In2GaP3(100) in #44, 8.1 Å thick layer by HSE06@PBE => calculated direct gap E_g,dir 2.083 eV
Ge3SSeTe in Cm, (010) surface, 4.0 Å film by DFT (LDA) => calculated direct gap E_g,dir 1.229 eV
Bi3SbTe6 in Cm, sheet, 2 layers by HSE06@PBE => calculated direct gap E_g,dir 0.801 eV
Sr2TiSnO6 in #127 by DFT-r2SCAN => calculated direct gap E_g,dir 2.409 eV
C(110) in #227, H-terminated 5.0 Å slab by HSE06@PBE => calculated direct gap E_g,dir 3.170 eV [measured: bulk C (diamond, Fd-3m): smallest direct gap = 7.3 eV (298 K)]
Ga2AlP3, (010) slab, around 12 Å thick, {110} surface in the parent cubic setting by HSE06@PBE => calculated direct gap E_g,dir 2.471 eV
In3GaAlP5 in Imm2, (010) surface, 6.0 Å film by DFT-PBEsol => calculated direct gap E_g,dir 0.695 eV
BiSbSe3(100) in #62, 11.6 Å thick layer by HSE06@PBE => calculated direct gap E_g,dir 1.494 eV
Bi2Sb2SeS3Te2 in #6, two-dimensional (2D) nanosheet, 2 layers thick by HSE06@PBE => calculated direct gap E_g,dir 1.250 eV
Zn2SO in #123 by DFT-HSE06 => calculated direct gap E_g,dir 2.572 eV
diamond cubic Si(111) in #227, H-terminated 12.6 Å slab by DFT (LDA) => calculated direct gap E_g,dir 1.634 eV [measured: bulk Si (diamond, Fd-3m): smallest direct gap = 3.4 eV (approximate)]
TiO2(010) in #62, 7.5 Å thick layer by DFT-PBE => calculated direct gap E_g,dir 3.274 eV [measured: bulk TiO2 (anatase, I41/amd): smallest direct gap = 3.5 eV]